Computed values

Formula; Symmetry; Method; Compression modulus [GPa]
TiIrAl5; P4/mmm, #123; HISS; 134